Simulation summary

Compound, Space group, Functional, Result
Cs4SnS4, P-43m, PET-MAD-S 1.6 (machine-learned potential), shear modulus (Hill average) 8.94 GPa; Young's modulus (Hill average) 22.35 GPa; elastic constant C11 29.03 GPa; elastic constant C12 7.86 GPa; elastic constant C44 7.98 GPa
tetragonal GaAl2Sb3, I-4m2, GGA-PBEsol, shear modulus (Hill average) 29.53 GPa; Young's modulus (Hill average) 74.75 GPa; elastic constant C11 97.90 GPa; elastic constant C12 22.14 GPa; elastic constant C13 39.43 GPa